When Hf₂MoO₆ (space group Pbcn, no. 60) is calculated with r²SCAN+U, the shear modulus is 82 GPa and the E-modulus is 218 GPa. When KCuO2 (space group Pmmm) is calculated with r²SCAN+U, the shear modulus is 31.3 GPa and the E-modulus is 80.5 GPa. When Cu₄Si (space group P2₁3, no. 198) is calculated with r2SCAN, the shear modulus is 57 GPa and the E-modulus is 154 GPa. Experimentally, BrLi (NaCl structure, Fm-3m) has a Young's modulus of 37.67 GPa (polycrystal, 298 K, Voigt-Reuss-Hill average of single-crystal constants, from single-crystal elastic constants). Experimentally, BrLi (rock salt, Fm-3m) has a shear modulus of 15.06 GPa (295 K, Hill average of single-crystal elastic constants, ultrasonic pulse). We ran r2SCAN on BrLi (space group P6₃/mmc, no. 194) and found that its shear modulus is 17 GPa and its E-modulus is 42 GPa. When TaCrGe (space group P-62m) is calculated with r2SCAN, the shear modulus is 91 GPa and the E-modulus is 229 GPa. When Pd3P4S2 (space group P21/c) is calculated with r²SCAN+rVV10, the shear modulus is 34 GPa and the E-modulus is 89 GPa. When HgIn₄Te₃ (space group P2/c, no. 13) is calculated with r²SCAN+rVV10, the shear modulus is 12 GPa and the E-modulus is 34 GPa. When CdP₂Si₇ (space group I-4m2, no. 119) is calculated with r2SCAN, the shear modulus is 54 GPa and the E-modulus is 135 GPa. We ran r2SCAN on Be₃CoS₄ (space group P-43m, no. 215) and found that its shear modulus is 56 GPa and its E-modulus is 139 GPa. We ran r2SCAN on ScSiSe (space group P4/nmm) and found that its shear modulus is 51 GPa and its E-modulus is 127 GPa. We ran r²SCAN+rVV10 on As₄Mg₄Th (space group R-3m, no. 166) and found that its shear modulus is 33 GPa and its E-modulus is 84 GPa. When AsMg₂Rh (space group P6₃/mmc, no. 194) is calculated with r2SCAN, the shear modulus is 46 GPa and the E-modulus is 118 GPa. When AlGa₂N₃ (space group Imm2, no. 44) is calculated with r2SCAN, the shear modulus is 119 GPa and the E-modulus is 297 GPa. When Cu₃S₄Si (space group I-42m, no. 121) is calculated with r2SCAN, the shear modulus is 34 GPa and the E-modulus is 91 GPa. When Al₇GaSb₈ (space group F-43m, no. 216) is calculated with r²SCAN+rVV10, the shear modulus is 32 GPa and the E-modulus is 82 GPa. When Ba₂MnO₄ (space group I4/mmm, no. 139) is calculated with r²SCAN+U, the shear modulus is 57 GPa and the E-modulus is 145 GPa. We ran r2SCAN on NW₃ (space group R-3c, no. 167) and found that its shear modulus is 157 GPa and its E-modulus is 410 GPa. We ran r2SCAN on Mg₇N₁₆Ti₉ (space group R-3m, no. 166) and found that its shear modulus is 179 GPa and its E-modulus is 426 GPa. When AgBi₉Mg₄Sr₉ (space group Pmc2₁, no. 26) is calculated with r²SCAN+rVV10, the shear modulus is 22 GPa and the E-modulus is 54 GPa. Experimentally, CdGeAs2 (I-42d) has a shear modulus of 28 GPa and a Young's modulus of 76.2 GPa. We ran r2SCAN on chalcopyrite CdGeAs2 (space group I-42d) and found that its shear modulus is 31 GPa and its E-modulus is 80 GPa. We ran r2SCAN on AsCHfTa (space group P6₃mc, no. 186) and found that its shear modulus is 139 GPa and its E-modulus is 340 GPa. When Ir₂MgO₆ (space group P321, no. 150) is calculated with r2SCAN, the shear modulus is 115 GPa and the E-modulus is 296 GPa. We ran r²SCAN+U on MgNi₃O₈Zn (space group R-3m, no. 166) and found that its shear modulus is 71 GPa and its E-modulus is 177 GPa. When BaK₂NiO₃ (space group P4/mmm, no. 123) is calculated with r²SCAN+U, the shear modulus is 23 GPa and the E-modulus is 60 GPa.